Q: What does PBE give for BaCaCdSb$_2$ (Cmc2$_1$, no. 36)?
A: The net magnetization is 0.00 μ_B/atom.